| Crystal | Case | Theory | Remark | NQCC C_Q for ¹⁷O [MHz] |
|---|---|---|---|---|
| a-InGaZnO4 at a low density of 5.53 g/cm³ | O atom (bonded to 2 In and 1 Zn; 2.84 Å from the defect) at an O vacancy holding one H (charge +1; as H on metal; the missing O was bonded to 1 In, 1 Ga and 2 Zn; nearest metals Ga at 1.9 Å, Zn at 2.0 Å, In at 2.3 Å, Zn at 2.6 Å and Ga at 3.5 Å) | HSE06 on r²SCAN geometries | such values missed their lab check; a learned potential made the glass | 5.62 |
| amorphous phase of In-Ga-Zn-O with 1:2:1 cation stoichiometry | O atom (bonded to 1 In, 1 Ga and 1 Zn; 3.94 Å from the defect) at an O vacancy holding two H (charge +2; as one H on metal and a hydroxyl; the missing O was bonded to 2 In, 1 Ga and 1 Zn; nearest metals Zn at 2.0 Å, Ga at 2.1 Å, In at 2.5 Å, In at 2.9 Å and Ga at 3.2 Å) | HSE06 on r²SCAN geometries | such values missed their lab check; a learned potential made the glass | 4.85 |
| amorphous phase of In-Ga-Zn-O with 2:1:1 cation stoichiometry | O atom (bonded to 2 In and 2 Zn at 2.06 to 2.16 Å), sample 2, generated by quenching, no defect introduced | HSE06 on r²SCAN geometries | such values missed their lab check; a learned potential made the glass | -2.52 |
| amorphous In-Ga-Zn oxide (In:Ga:Zn = 2:2:1) | O atom (bonded to 3 Ga at 1.85 to 2.07 Å), defect-free, quenched sample 3 | r²SCAN with semicore states | such values missed their lab check; a learned potential made the glass | 5.36 |